Simulation summary

1. first intermediate of Si–Ge bond scission in SiHF2-GeH3 (SiGe cluster model) by aqueous HF2⁻, 3 further explicit waters, etchant at 1 mol/L, associative path; at this point: adduct: ωB97M-V/SMD//B3LYP-D4 bond order (Wiberg) of the Si–Ge linkage to the departing fragment 0.91, IAO charge on the central Si atom 1.38 e, leaving Ge atom charge (IAO) 0.12 e
2. first transition state in the aqueous oxidation of the Si-Ge bond of Si(OH)3-GeH3 (a cluster model of SiGe) by HO2⁻, 3 further explicit waters, etchant at 1 mol/L, multistep oxidation; at this point: Si-O forms: ωB97M-V/SMD//B3LYP-D4 bond order (Wiberg) of the Si–Ge linkage to the departing fragment 0.85, IAO charge on the central Si atom 1.57 e, leaving Ge atom charge (IAO) 0.10 e, WBI of the forming Si–O bond 0.21
3. third transition state in the aqueous oxidation of the Si-Ge bond of SiH2(OH)-Ge(SiH3)3 (a cluster model of SiGe) by H2O2, 3 further explicit waters, etchant at 1 mol/L, multistep oxidation; at this point: Ge-O forms, Si-Ge breaks, O-O breaks and 2 H transfers: ωB97M-V/SMD//B3LYP-D4 bond order (Wiberg) of the Si–Ge linkage to the departing fragment 0.60, IAO charge on the central Si atom 1.07 e, leaving Ge atom charge (IAO) -0.31 e
4. the second transition state in the aqueous cleavage of the Si-Ge bond of Si(GeH3)(OH)2-GeH3 (a cluster model of SiGe) by water, 3 further explicit waters, in pure water, associative path; at this point: Si-Ge breaks: ωB97M-V/SMD//B3LYP-D4 bond order (Wiberg) of the Si–Ge linkage to the departing fragment 0.38, IAO charge on the central Si atom 1.41 e, leaving Ge atom charge (IAO) -0.26 e
5. first intermediate in the aqueous cleavage of the Si-Ge bond of SiH(OH)2-GeH3 (a cluster model of SiGe) by F⁻, 3 further explicit waters, etchant at 1 mol/L, associative path; at this point: adduct: ωB97M-V/SMD//B3LYP-D4 bond order (Wiberg) of the Si–Ge linkage to the departing fragment 0.87, IAO charge on the central Si atom 1.33 e, leaving Ge atom charge (IAO) 0.10 e, new-bond Si–F Wiberg index 0.42
6. first transition state in the aqueous oxidation of the Si-Ge bond of Si(GeH3)(OH)2-GeH3 (a cluster model of SiGe) by ClO⁻, 3 further explicit waters, etchant at 1 mol/L, multistep oxidation; at this point: Si-O forms: ωB97M-V/SMD//B3LYP-D4 (remark: the vibrations don't confirm a saddle) bond order (Wiberg) of the Si–Ge linkage to the departing fragment 0.91, IAO charge on the central Si atom 1.16 e, leaving Ge atom charge (IAO) 0.17 e, WBI of the forming Si–O bond 0.13
7. the second transition state in the aqueous cleavage of the Si-Ge bond of Si(OSiH3)(GeH3)2-GeH3 (a cluster model of SiGe under its native oxide) by OH⁻, 3 further explicit waters, etchant at 1 mol/L, associative path; at this point: Si-Ge breaks: ωB97M-V/SMD//B3LYP-D4 bond order (Wiberg) of the Si–Ge linkage to the departing fragment 0.24, IAO charge on the central Si atom 1.06 e, leaving Ge atom charge (IAO) -0.30 e
8. first transition state in the aqueous oxidation of the Si-Ge bond of SiH2(OH)-Ge(SiH3)3 (a cluster model of SiGe) by HO2⁻, 3 further explicit waters, etchant at 1 mol/L, multistep oxidation; at this point: Si-O forms: ωB97M-V/SMD//B3LYP-D4 bond order (Wiberg) of the Si–Ge linkage to the departing fragment 0.91, IAO charge on the central Si atom 0.94 e, leaving Ge atom charge (IAO) -0.34 e, WBI of the forming Si–O bond 0.15
9. first transition state for HF-assisted hydrolysis of the Si–Ge bond in Si(GeH3)(OH)2-GeH3 (SiGe cluster model) in aqueous solution, 3 further explicit waters, etchant at 1 mol/L, direct path with no adduct; at this point: Si-O forms, Si-Ge breaks and H transfer: ωB97M-V/SMD//B3LYP-D4 bond order (Wiberg) of the Si–Ge linkage to the departing fragment 0.35, IAO charge on the central Si atom 1.43 e, leaving Ge atom charge (IAO) -0.28 e, WBI of the forming Si–O bond 0.60
10. the second transition state in the aqueous cleavage of the Si-Ge bond of SiH2(OH)-GeH3 (a cluster model of SiGe) by HF, 3 further explicit waters, etchant at 1 mol/L, associative path; at this point: Si-Ge breaks: ωB97M-V/SMD//B3LYP-D4 bond order (Wiberg) of the Si–Ge linkage to the departing fragment 0.16, IAO charge on the central Si atom 1.40 e, leaving Ge atom charge (IAO) -0.36 e
11. second transition state in the aqueous oxidation of the Si-Ge bond of SiH(GeH3)(OH)-GeH3 (a cluster model of SiGe) by peracetic acid, 3 further explicit waters, etchant at 1 mol/L, multistep oxidation; at this point: 2 H transfers: ωB97M-V/SMD//B3LYP-D4 bond order (Wiberg) of the Si–Ge linkage to the departing fragment 0.93, IAO charge on the central Si atom 0.81 e, leaving Ge atom charge (IAO) 0.16 e
12. the first intermediate in the aqueous cleavage of the Si-Ge bond of Si(GeH3)(OH)2-GeH3 (a cluster model of SiGe) by F⁻ with NH4⁺, 3 further explicit waters, etchant at 1 mol/L, its parts already together, associative path; at this point: adduct: ωB97M-V/SMD//B3LYP-D4 bond order (Wiberg) of the Si–Ge linkage to the departing fragment 0.77, IAO charge on the central Si atom 1.28 e, leaving Ge atom charge (IAO) 0.03 e, new-bond Si–F Wiberg index 0.40